First-principles data

* orthorhombic SrHfO₃(010) on top of tetragonal AgIn₅Se₈(001): r2SCAN+rVV10 with HSE06 band edges hole barrier from SrHfO₃ into AgIn₅Se₈ -0.427 eV, electron barrier from AgIn₅Se₈ into SrHfO₃ 4.13 eV